{"formula": "vacuum-separated Hf0.5Zr0.5O2 (110) slab containing 6 cation planes and constructed from the tetragonal structure (space group P42/nmc)", "case": "indexed on a 3.6 × 3.6 × 5.2 Å cell, Hf and Zr in alternate planes, with 2 × (O replaced by 2 F) on each face per 26 Å² cell", "xc": "r2SCAN+rVV10", "remark": "not checked against measurements; it may have no barrier to the lower form; only metastable", "average Bader charge on the cations of cation plane 1, counting inwards from the surface (mean of the two sides) [e]": 2.77, "average Bader charge on the cations of cation plane 2, counting inwards from the surface (mean of the two sides) [e]": 2.68, "average Bader charge on the cations of cation plane 3, counting inwards from the surface (mean of the two sides) [e]": 2.68}
{"formula": "freestanding (-111)-oriented monoclinic HfO2 (P21/c) thin film with a thickness of 5 cation layers", "case": "at +3% biaxial strain, bare", "xc": "r2SCAN+rVV10", "remark": "not checked against measurements", "average Bader charge on the cations of cation plane 1, counting inwards from the surface (mean of the two sides) [e]": 2.63, "average Bader charge on the cations of cation plane 2, counting inwards from the surface (mean of the two sides) [e]": 2.67, "average Bader charge on the cations of cation plane 3, counting inwards from the surface (mean of the two sides) [e]": 2.66}
{"formula": "a free-standing (112) film of 8 cation layers cut from tetragonal (P42/nmc) ZrO2", "case": "indexed on a 3.6 × 3.6 × 5.2 Å cell, with 1 × (3 O replaced by 2 N) on each face per 37 Å² cell", "xc": "r2SCAN+rVV10", "remark": "not checked against measurements; it may have no barrier to the lower form; only metastable", "mean cation q_Bader (cation layer 1 from the higher-E_vac face) [e]": 2.44, "mean cation q_Bader (cation layer 2 from the higher-E_vac face) [e]": 2.58, "mean cation q_Bader (cation layer 3 from the higher-E_vac face) [e]": 2.67, "mean cation q_Bader (cation layer 4 from the higher-E_vac face) [e]": 2.68, "mean cation q_Bader (cation layer 5 from the higher-E_vac face) [e]": 2.69, "mean cation q_Bader (cation layer 6 from the higher-E_vac face) [e]": 2.65}